Mg14SnSi in P-6m2; r²SCAN; free-carrier plasma frequency: 5.15 eV; root mean square (RMS) electron velocity on the Fermi surface: 7.63 ×10⁵ m/s; ρ_0λ product: 15.0 ×10⁻¹⁶ Ω m²; lowest plasma frequency ω_p: 5.02 eV; ω_p,max: 5.40 eV; product of resistivity and electron mean free path along the most favourable axis: 13.9 ×10⁻¹⁶ Ω m²
C32H18F4 in P-1, #2; r2SCAN+rVV10; energy separation between the two highest valence bands: 0.77 eV
Mg2Al4Si5O18 in P1, #1; r²SCAN; theoretical minimum vertical gap between the valence and conduction bands: 5.18 eV
HfPt2Zn2 in Fddd, #70; r²SCAN; absorptive part of the interband relative permittivity at 0.5 eV: 13; absorptive part of the interband relative permittivity at 0.75 eV: 26; absorptive part of the interband relative permittivity at 1 eV: 39; absorptive part of the interband relative permittivity at 1.25 eV: 29; absorptive part of the interband relative permittivity at 1.5 eV: 29; absorptive part of the interband relative permittivity at 2 eV: 24
Y3TiPd12 in P4/mmm; r²SCAN; absorptive part of the interband relative permittivity at 0.5 eV: 21; absorptive part of the interband relative permittivity at 0.75 eV: 7.3; absorptive part of the interband relative permittivity at 1 eV: 12; absorptive part of the interband relative permittivity at 1.25 eV: 13; absorptive part of the interband relative permittivity at 1.5 eV: 22; absorptive part of the interband relative permittivity at 2 eV: 21
Hf4GePN2 in P-6m2; r²SCAN; DOS(E_F): 0.24 per eV per atom
Os2OF8 in C2/m, #12; r2SCAN+rVV10; conduction-band density-of-states effective mass: 17 m_0; 300 K effective density of conduction-band states N_C: 1.8e+21 cm⁻³; E(next same-spin CB) − E(lowest CB): 0.00 eV; hole effective mass m_h*: 11 m_0; valence-band density-of-states effective mass: 12 m_0; effective density of states for holes at T = 300 K: 1e+21 cm⁻³
xenotime-type lutetium arsenate; r2SCAN with spin–orbit coupling; magnitude of the valence-band spin splitting: 0.00 meV; valence-band spin-splitting constant: 0.00 eV Å; conduction-band spin splitting: 0.00 meV; conduction band spin splitting parameter α_c: 0.00 eV Å
LaCl2F in C2/c, #15; r²SCAN; effective mass of electrons: 27.00 m_0
K6SrO4 in P63mc, #186; r2SCAN with spin–orbit coupling; magnitude of the valence-band spin splitting: 0.00 meV; conduction-band spin splitting: 0.00 meV
Au7Sn2Ge2 in C2/m, #12; r²SCAN; real part of the dielectric constant at a wavelength of 633 nm: -21; ε_2 at 633 nm: 24
Cs3SbO3 in P213, #198; r2SCAN+rVV10; modulus of the oxygen nuclear quadrupole coupling e²Qq/h: 4.90 MHz; highest ν_NQR(O): 1.46 MHz
A-site-ordered perovskite CeCu3Fe4O12; r2SCAN+U; heat of formation: -1.64 eV/atom
C32H32N2O2 in P-1, #2; r2SCAN+rVV10; incompressibility: 14 GPa
Ba4MgIn2 in R-3m, #166; r²SCAN; shortest Ba–In distance: 3.64 Å; shortest Ba–Mg distance: 3.72 Å
RbNp(SO4)2 in P21/c, #14; r²SCAN; magnetization: 0.27 T
RaMgCr2O8 in P-3m1, #164; r²SCAN; shortest Cr–O distance: 1.63 Å; shortest Mg–O distance: 2.06 Å; shortest Ra–O distance: 2.90 Å
K2Tl3NpO6 in C2/m, #12; r²SCAN; effective mass of holes in the b direction: 0.83 m_0; m* of holes at 14° from the normal to (001): 1.1 m_0; hole mass 14° off the a-axis: 1.7 m_0
CaPb3S4 in Cmmm, #65; r2SCAN+rVV10 shifted to the HSE06 gap; static refractive index n(0): 3.20; ε_∞: 10.3; 589 nm refractive index: 3.73; birefringence in the long-wavelength limit: 0.046; birefringence at a wavelength of 589 nm: 0.114; direct absorption edge (α = 1 μm⁻¹): 1.35 eV
C6H11Cl3O2 in P21, #4; r2SCAN+rVV10; conduction-band density-of-states effective mass: 12 m_0; 300 K effective density of conduction-band states N_C: 1.1e+21 cm⁻³; energy of the next conduction band above the lowest one: 0.04 eV; hole effective mass m_h*: 15 m_0; valence-band density-of-states effective mass: 8.4 m_0; effective density of states for holes at T = 300 K: 6.1e+20 cm⁻³
Ca2Cu3Ga4Al in P-4m2, #115; r²SCAN; electric field gradient (EFG) V_zz at calcium nuclei: 1.35 ×10²¹ V/m²; Ca-site field-gradient asymmetry parameter: 0.18; modulus of the calcium nuclear quadrupole coupling e²Qq/h: 1.33 MHz; highest ν_NQR(Ca): 0.285 MHz; electric field gradient (EFG) V_zz at aluminum nuclei: -0.83 ×10²¹ V/m²; Al-site field-gradient asymmetry parameter: 0.00
Hf6Co5Ni in Immm; r²SCAN; average Bader volume of Hf: 14.1 Å^3; average Bader volume of Co: 17.7 Å^3; average Bader volume of Ni: 17.4 Å^3
RbPb2PuO6 in R3, #146; r2SCAN+U; net magnetic moment μ: 0.00 Bohr magnetons per atom
Cs2LaPaS4 in P2/m, #10; r2SCAN+rVV10; Fermi-level DOS including spin-orbit effects: 0.50 per eV per atom